DFT results

- carborundum (P63mc, hexagonal), C on Si's site at the single Shockley stacking fault (3,1) on (0001), 4H polytype, Zhdanov notation read towards the Si face, charge state 0: r2SCAN (VASP) relaxation volume far from the fault -9.6 Å3
- m-zirconium oxide, bismuth-for-zirconium substitution (Bi_Zr), lowest-energy configuration for each charge state: r²SCAN (remark: not checked against measurements) ΔV_rel (q = +1, EF = EV) 2.2 Å3, relaxation volume ΔV_rel of the +1 charge state, Fermi energy at the conduction band edge 2.4 Å3, strain derivative of the defect formation energy, dE_f/dε, for biaxial tension in the (001) plane, q = +1, EF at the VBM -7 meV/%, strain sensitivity of the charged-state formation energy at the VBM, q = +1, uniaxial tensile stress along [100], signed per unit tensile strain 26 meV/%
- Al3Hf (I4/mmm, tetragonal), hafnium-site vacancy (V_Hf), D0_22 structure: r²SCAN point-defect relaxation volume from a 108-site supercell calculation -5.5 Å3
- magnesia, titanium-for-magnesium substitution (Ti_Mg), lowest-energy configuration for each charge state: HSE06 (remark: not checked against measurements) Ω_rel at q = 0 3.7 Å3
- BN (F-43m), interstitial Ru, in the lowest form on its migration path: GGA-PBEsol (remark: not checked against measurements) ΔV_rel (q = +2, EF = EV) 22.2 Å3, relaxation volume ΔV_rel of the +2 charge state, Fermi energy at the conduction band edge 23.1 Å3
- alpha-quartz SiO2 (P3221), P on Si's site, in its lowest form at each charge: HSE06 (remark: not checked against measurements) ΔV_rel (q = -1, EF = EV) 7.5 Å3, relaxation volume ΔV_rel of the -1 charge state, Fermi energy at the conduction band edge -9.3 Å3, strain derivative of the defect formation energy, dE_f/dε, for biaxial tension in the (001) plane, q = -1, EF at the VBM -77 meV/%, rate of change of the formation energy with uniaxial-stress tensile strain along [100], q = -1, Fermi energy at the valence band edge, lowest value over orientations -57 meV/%, maximum strain derivative of the defect formation energy over orientations, uniaxial tension along [100], charge state -1, Fermi level at the VBM -26 meV/%
- elemental silicon, rhenium on a lattice site (Re_Si), lowest-energy configuration for each charge state: r²SCAN ΔV_rel (q = +1, EF = EV) 3.3 Å3, relaxation volume ΔV_rel of the +1 charge state, Fermi energy at the conduction band edge 0.4 Å3, strain derivative of the defect formation energy, dE_f/dε, for biaxial tension in the (001) plane, q = +1, EF at the VBM -25 meV/%, strain sensitivity of the charged-state formation energy at the VBM, q = +1, uniaxial tensile stress along [110], signed per unit tensile strain -12 meV/%
- zinc-blende Si0.5Ge0.5, copper interstitial (Cu_i), ordered alloy, ground-state structure in each charge state: HSE06 (remark: not checked against measurements) ΔV_rel (q = +1, EF = EV) 7.8 Å3, relaxation volume ΔV_rel of the +1 charge state, Fermi energy at the conduction band edge 5.0 Å3, strain derivative of the defect formation energy, dE_f/dε, for biaxial tension in the (001) plane, q = +1, EF at the VBM -54 meV/%, strain sensitivity of the charged-state formation energy at the VBM, q = +1, uniaxial tensile stress along [110], signed per unit tensile strain -26 meV/%
- indium gallium zinc oxide (P2/m, monoclinic), sulfur-for-oxygen substitution (S_O), cations ordered, energetically most favourable configuration at each charge: DD-r2SCAN (remark: not checked against measurements) Ω_rel at q = 0 14.0 Å3, dE_f/dε for biaxial strain in the (001) plane, tension positive, q = 0 -17 meV/%, strain derivative of the defect formation energy under uniaxial tension along [100], charge state 0 -8 meV/%
- trinickel aluminide (Pm-3m, cubic), O trapped at a vacancy of Ni, O in 4-fold Ni coordination: r²SCAN (remark: run without spin, though r2SCAN would give the crystal moments; rough, from a coarse k-mesh) trace of the relaxation volume tensor 1.6 Å3
- sapphire (aluminium oxide), fluorine–magnesium defect pair (F_O–Mg_Al), lowest-energy configuration for each charge state: HSEsol (remark: not checked against measurements) ΔV_rel (q = +1, EF = EV) 5.7 Å3, relaxation volume ΔV_rel of the +1 charge state, Fermi energy at the conduction band edge 13.6 Å3
- aluminium nitride, magnesium-for-aluminum substitution (Mg_Al), lowest-energy configuration for each charge state: r²SCAN (remark: not checked against measurements) ΔV_rel (q = -1, EF = EV) 4.9 Å3, relaxation volume ΔV_rel of the -1 charge state, Fermi energy at the conduction band edge -1.9 Å3, strain derivative of the defect formation energy, dE_f/dε, for biaxial tension in the (001) plane, q = -1, EF at the VBM -216 meV/%, strain sensitivity of the charged-state formation energy at the VBM, q = -1, uniaxial tensile stress along [100], signed per unit tensile strain -77 meV/%